Computed values

With r2SCAN+rVV10, we obtain for the band of the Si-O stretch of OH bonded to Si (mixed with the bend of OH bonded to Si; motion of the slab's own bonds; 9 modes per cell) at the reacting site before the step O-H* + Hf(OiPr)4 → O-Hf(OiPr)3* + iPrOH on α-cristobalite SiO2(101) with 4.9 single silanols per nm² (1.6 nm² cell) (remark: such values missed their lab check in r2SCAN+rVV10) a harmonic wavenumber (intensity-weighted mean) of 920 cm-1 and a harmonic wavenumber with D in place of H of 866 cm-1.